First-principles data

[r2SCAN] 4H-silicon carbide, O(C)–N(C), 4H polytype, charge state -1, at the C site with 4 Si neighbors at 1.89 Å and the C site with 4 Si neighbors at 1.88–1.90 Å (remark: such values missed their lab check): initial-state ΔBE(C 1s) vs. defect-free crystal (single atom at r = 4.3 Å from defect center) = -0.64 eV, initial-state ΔBE(C 1s) vs. defect-free crystal (single atom at r = 4.6 Å from defect center) = -0.32 eV
[TASK on r2SCAN+rVV10 geometries] a shorted capacitor of tetragonal (P4mm) PbTiO3 (001) on SrO-ended SrRuO3(001) and under Au(001), 17 cation planes thick, ending in TiO2, cubic perovskite SrRuO3 and fcc Au strained to fit the film, abrupt single-domain model, polarized away from the top interface (remark: the same calculation in HSE06 missed its lab check; the top electrode is strained by up to 5.7%; sensitive to the k-mesh; carriers spilled into the film in r2SCAN+rVV10, so barriers and fields reflect a pinned band edge, not the interface): E_C − E_F at the interface that the polarisation points away from = 1.14 eV, Schottky barrier for electrons Φ_Bn (P toward the contact) = -0.35 eV, p-type SBH (polarization away from the interface) = 1.33 eV, hole injection barrier at the electrode to which the polarization points = 2.82 eV
[r2SCAN ΔSCF on r2SCAN+rVV10 geometries] pristine Mo(110), C atom (bonded to 3 H and C) of intact adsorbed Si(nPr)(OMe)3, surface coverage 0.65 nm⁻² (remark: not checked against measurements; at best metastable, as a reacted form is lower): initial-state part of the C 1s shift (relative to C bonded to 3 H and C in gaseous Si(nPr)(OMe)3, after adding the adsorbate-free surface's work function) = 1.84 eV
[RPBE ΔSCF on r2SCAN+rVV10 geometries] (111) surface of iridium with 25% of its fcc hollows occupied by oxygen in a 2×2 superstructure, C atom (in C2H7NSi; bonded to 3 H and N; one of 2 alike) of reacted SiH3(NMe2) (split into C2H7NSi (on Ir and O), H (on Ir) and OH (with O from the slab, with no bond to the surface)), surface coverage 0.98 nm⁻² (remark: not checked against measurements; other products may be lower): core-level C 1s binding-energy shift (relative to C bonded to 3 H and N in gaseous SiH3(NMe2), after adding the adsorbate-free surface's work function) = -1.08 eV
[DD-r2SCAN] sapphire (alumina), Cu(i), total spin moment of 1 μB in the 0 charge state and 0 μB in the -1 charge state, with a metastable structure in the 0 charge state (remark: one charge is never the lowest (negative U)): mass-weighted displacement ΔQ between charge states 0 and -1 = 4.28 amu^½ Å, largest single-atom relaxation between charge states 0 and -1 = 0.63 Å
[HSE06 ΔSCF on r2SCAN+rVV10 geometries] (101) surface of α-cristobalite SiO2 with a single-silanol density of 4.9 nm⁻², O atom (in a molecule with no bond to the surface; bonded to C and Ni; one of 4 alike) of intact adsorbed Ni(acac)2, surface coverage 0.61 nm⁻² (remark: not checked against measurements): core-level O 1s binding-energy shift (relative to O bonded to C and Ni in gaseous Ni(acac)2) = 0.85 eV
[optB88-vdW//rev-vdW-DF2] reaction CH3CH(CH3)CH3* → CH3CH(CH2)CH3* + H* on Al-terminated γ-TiAl(110) precovered with 4.4 Al(CH3) per nm², surface cell area 1.37 nm² (remark: not checked against measurements): energy of reaction with all species adsorbed separately = 0.85 eV
[r2SCAN+rVV10 with PBEsol's Born charges and ε∞] perovskite KTaO3:Nb (6 Nb_Ta per 8 f.u.), one quasi-random cell, stress-free, space group Cm, pseudocubic axes a ≤ b ≤ c, single domain at 0 K and fixed strain (remark: this method missed its lab check; functionals disagree over twofold along one direction; the cell is polar, so this may be a frozen ferroelectric's response; one mode may be slightly unstable; the soft mode is very sensitive to the pseudopotentials): lowest principal static dielectric constant = 45.5, intermediate principal value of the static permittivity tensor = 71.6, ε_static (largest eigenvalue) = 83.9
[ωB97M-V/C-PCM//B3LYP-D4] the aqueous cleavage of the Ti-N bond of TiF3-NH2 (a cluster model of the oxidised surface of a nitride of Ti) by HO2⁻ (keeping its O-O bond), 3 further explicit waters, etchant at 1 mol/L, a path on which the metal first binds the new group (remark: this method missed its lab check; includes the metal's uptake of water; the metal may hold too few waters): complexation free energy at 25 °C (reactant complex minus separated reactants) = -160.3 kJ mol⁻¹, Gibbs free energy of the first transition state (Ti-O bond formation) relative to the separated reactants at 25 °C = -131.3 kJ mol⁻¹, Gibbs free energy of the intermediate (bond intact, new non-water ligand on the metal) relative to the separated reactants at 25 °C = -151.6 kJ mol⁻¹, Gibbs energy at 25 °C of the second transition state, where the titanium–nitrogen bond breaks, referenced to infinitely separated reactants = -128.4 kJ mol⁻¹, G(product complex) − G(separated reactants) at 25 °C = -185.6 kJ mol⁻¹
[DD-r2SCAN] bixbyite In2O3 [Ia-3], Zn on In's site next to a vacancy of In, on the In site with 6 O neighbours at a mean 2.18 Å and the In site with 6 O neighbours at a mean 2.19 Å, net spin 2 μB at charge 0 and 1 μB at charge -1 (remark: the carrier changes its orbital on the way; the host also self-traps holes; from an extrapolated curve; such barriers missed their lab check, and real ones can be far lower): hole capture barrier E_b (classical, CCD, initial charge state q = -1) = 0.05 eV, Marcus-theory energy barrier to hole capture, initial charge -1 = 0.03 eV
[HSE06-D3(BJ)//r2SCAN+rVV10 with a CCSD(T) cluster correction] β-Si3N4(0001) with respective NH2 and NH surface densities of 6.0 and 6.0 nm⁻², reaction N-H* + SiMe2Cl2 → N-SiMe2Cl* + HCl (first ligand exchange), 1.50 nm² supercell (remark: r2SCAN+rVV10 missed its lab check on barriers; other bonds change too): E(TS) − E(adsorbed products) = 1.27 eV, overall kinetic barrier (largest E_later − E_earlier over all pairs of states, counting desorption) = 0.93 eV
[PBEsol on r2SCAN geometries] Re atom dissolved interstitially in amorphous Ru46W28N26, relaxation started from the biggest holes in the network, averaged over sites (remark: not checked against measurements; a learned potential made the glass; an estimate, as the glass settled further at some sites): solution energy with bulk rhenium as the reference state = 0.68 eV
[r2SCAN+rVV10] a 3-atom Mn cluster on bare ZrN(100), unreacted with the surface (remark: this method missed its lab check; its magnetic state differs between methods): E_upright/heaped − E_flat = 0.38 eV
[HSE06] MgO [Fm-3m], Sc on Mg's site next to a vacancy of Mg, charge +2, spin 3/2, about C2v symmetry, nucleus: Mg with 6 O at 2.01 to 2.24 Å, 2.24 Å from the atom with the most spin, mean of 2 alike: ²⁵Mg nuclear quadrupole coupling constant = 5.72 MHz, η = 0.04, net unpaired spin inside the atomic Voronoi polyhedron = 0.007 electrons, N_s↑ − N_s↓ in the atom's PAW sphere = -0.002 electrons, PAW-sphere p spin population of the atom = 0.001 electrons, atomic d spin population ρ_d (PAW sphere) = 0.002 electrons
[r2SCAN] amorphous Ga-Zn oxide (Ga:Zn = 1:2), O atom (bonded to 2 Ga and 2 Zn; 2.65 Å from the defect) at an O vacancy (charge +2; the missing O was bonded to 1 Ga and 3 Zn; nearest metals Zn at 2.3 Å, Zn at 2.4 Å, Zn at 2.7 Å, Ga at 3.0 Å and Ga at 3.5 Å) (remark: not checked against measurements; a learned potential made the glass; without the cell's charged background, about 0.2 eV higher per unit of positive charge; with the core hole its sign may differ): initial-state ΔBE(O 1s) vs. the O mean in the defect-free film = 0.91 eV, O 1s binding energy shift in the initial-state approximation, relative to the same atom without the defect = 0.17 eV
[r2SCAN with half a core hole] amorphous oxide with a metal composition of In:Ga:Zn = 3:1:1, O atom (neighbours Ga at 1.81 Å (which has 4 O), Zn at 1.99 Å (4 O), In at 2.17 Å (5 O); 2.47 Å from the defect) at an O vacancy (charge +2; the missing O was bonded to 2 In, 1 Ga and 1 Zn; nearest metals Zn at 2.3 Å, In at 2.5 Å, In at 2.7 Å, Ga at 2.9 Å and In at 3.1 Å), spectrum broadened by 1 eV, photon energies calibrated using the experimental ZnO peak (remark: such values missed their lab check; a learned potential made the glass): O K-edge absorption onset at a cross section of 0.25 Mb = 531.67 eV, absorption-weighted mean photon energy ⟨E⟩ at the O K edge from 528 to 548 eV = 538.87 eV, E_peak (O K-edge XAS, peak 1 of 4) = 534.0 eV, absorption peak position E_peak at the O K edge (peak 2 of 4) = 536.6 eV, O K-edge absorption peak energy (3rd of 4 peaks) = 538.8 eV, O K-edge XAS peak position (4th of 4 peaks) = 546.4 eV